Calculated properties

Compound & Space group & Case & Functional & Remark & Calculated smallest direct gap [eV] \\
\hline
WMo3Te8 & Pmm2, orthorhombic & - & HSE06@PBE & - & 1.242 \\
LiNbO3-type TiFeO3 & - & ε_biax = +1% in the (0001) plane & GGA-PBE & doubtful: the gap is so narrow that the bands may be crossed or inverted & 0.248 \\